First-principles data

r²SCAN+rVV10 predicts that SnF₃ (100) with a SrTiO₃ (100) overlayer has a work of separation per unit area of 1.22 J/m^2, a smallest cross-interface atomic separation of 1.98 Å and an interface dipole barrier of -3.24 eV. r²SCAN+rVV10 with HSE06 band edges predicts that the RuSb₂ (010)/CaF₂ (111) interface has a valence-band edge of RuSb₂ above that of CaF₂ of 4.33 eV and a conduction-band edge of RuSb₂ above that of CaF₂ of -4.64 eV. r²SCAN+rVV10 with HSE06 band edges predicts that the hexagonal MoTe₂ (0001)/RuTe₂ (111) interface has a valence-band edge of MoTe₂ above that of RuTe₂ of 0.525 eV and a conduction-band edge of MoTe₂ above that of RuTe₂ of 1.03 eV. r²SCAN+rVV10 gives hexagonal ZnS (101̄0) [4H polytype] with a MnPt (110) overlayer (remark: this method failed a lab check: work of separation) a work of separation per unit area of 1.52 J/m^2. r²SCAN+rVV10 predicts that Mo (110)/MgAl₂O₄ (001) has an interface spacing of 2.32 Å. r²SCAN+rVV10 gives rhombohedral LaAlO₃ (011̄2) with an Y₂MoO₆ (100) overlayer a smallest cross-interface atomic separation of 2.25 Å and an interface dipole barrier of 1.66 eV. r²SCAN+rVV10 gives InP (110) with a Ba₂NF (101̄4) overlayer a work of separation per unit area of 0.854 J/m^2, a smallest cross-interface atomic separation of 2.17 Å and an interface dipole barrier of -2.70 eV. DFT-r2SCAN predicts that ordered AgIn₀.₅Ga₀.₅Se₂ [I4̄] has a high-frequency dielectric constant ε∞ (r2SCAN) of 8.03. HSE06 + spin-orbit coupling predicts that an AlGaAs (Al fraction 0.5625)/GaP heterostructure (substrate: GaAs₀.₅P₀.₅(001)) has a conduction-band edge of GaP above that of Al₀.₅₆₂₅Ga₀.₄₃₇₅As of -0.0429 eV, a valence-band edge of Al₀.₅₆₂₅Ga₀.₄₃₇₅As above that of GaP of 0.175 eV, a calculated bandgap of Al₀.₅₆₂₅Ga₀.₄₃₇₅As of 1.78 eV and a calculated bandgap of GaP of 1.91 eV. r²SCAN+rVV10 with HSE06 band edges predicts that the ferroelectric orthorhombic ZrO₂ (110)/SrS (100) interface has a valence-band edge of ZrO₂ above that of SrS of -1.67 eV and a conduction-band edge of ZrO₂ above that of SrS of 0.412 eV. r²SCAN+rVV10 gives cubic GeTe (110) with a BaBiO₃ (101̄) overlayer a work of separation per unit area of 1.38 J/m^2, a smallest cross-interface atomic separation of 1.76 Å and an interface dipole barrier of 0.276 eV. r²SCAN+rVV10 with HSE06 band edges predicts that the CdAs₂ (100)/BaAgSb (0001) interface has a valence-band edge of CdAs₂ above that of BaAgSb of -1.20 eV and a conduction-band edge of CdAs₂ above that of BaAgSb of -0.647 eV. DFT-r2SCAN predicts that AlCo₂Tm₂ [Immm] has a K0 of 94 GPa. r²SCAN+rVV10 with HSE06 band edges gives the Ti₂AlN (0001)/La₂O₂Te (101) interface (remark: this method failed a lab check: a barrier's change between two metals on one substrate) an Ec − EF at the interface of 0.812 eV and an EF − Ev at the interface of 1.81 eV. DFT-r2SCAN predicts that the niobium iron antimonide half-Heusler (111) surface (nonmagnetic calculation) (remark: may be polar) has a specific surface energy of 2.06 J/m^2. r²SCAN+rVV10 with HSE06 band edges gives P6/mmm NdGa2(10-11) on Cm ScAl3N4(010) [wurtzite (11-20)] (remark: this method failed a lab check: a barrier's change between two metals on one substrate; 4f levels left out) an Ec − EF at the interface of 2.04 eV and an EF − Ev at the interface of 3.00 eV.